DFT results

| Compound | Space group | System | Theory | Result |
|---|---|---|---|---|
| Au6Ag6Ba | Immm | - | DFT (r2SCAN) | Bader volume averaged over Ba sites 24.7 Å^3; Bader volume averaged over Ag sites 18.3 Å^3; Bader volume averaged over Au sites 20.5 Å^3 |
| aluminum orthotantalate | I41md | - | r2SCAN shifted to the HSE06 gap | index of refraction at 589 nm for light polarized perpendicular to the c-axis 2.05; n (E ∥ c, λ = 589 nm) 2.14 |
| Sn2Pd4LaCa | P-6m2 | - | DFT (r2SCAN) | Re εr at 633 nm wavelength -3.3; ε2 at 633 nm 7.8 |
| AgPdF6 | P-1 | - | DFT (r2SCAN) | Pugh's ratio B/G 2.34; speed of sound (longitudinal) 3.32 km s⁻¹; speed of sound (transverse waves) 1.73 km s⁻¹; average sound velocity 1.94 km s⁻¹; Debye temperature TD 244 K; κL,min 0.67 W/mK |
| C10H8FNO2S | P-1 | - | r2SCAN+rVV10 | distance between the nearest carbon and hydrogen atoms 1.08 Å; distance between the nearest carbon and nitrogen atoms 1.16 Å; distance between the nearest carbon and fluorine atoms 1.36 Å; closest C–C contact distance 1.39 Å; distance between the nearest oxygen and sulfur atoms 1.44 Å |
| Al5Ru6Nb | Cmmm | Mössbauer hyperfine parameters of 99Ru | DFT (r2SCAN) | ⟨δ⟩ relative to Ru metal -0.35 mm/s |
| Rh9Nb2Sc | P4/mmm | - | DFT (r2SCAN) | modulus of rigidity (G) 137 GPa; Young's modulus 345 GPa; Poisson's ratio ν 0.26; density ρ 11 g cm⁻³; incompressibility K 244 GPa; Ranganathan–Ostoja-Starzewski anisotropy index 0.36 |
| CsPr(CO3)2 | P-1 | - | DFT (r2SCAN) | electron effective mass for density of states calculations 2.0 m_e; NC (300 K) 7e+19 per cm³; splitting between the lowest and second-lowest conduction bands 0.17 eV; effective hole mass 20 m_e; valence-band density-of-states effective mass 12 m_e; 300 K effective density of valence-band states NV 1e+21 per cm³ |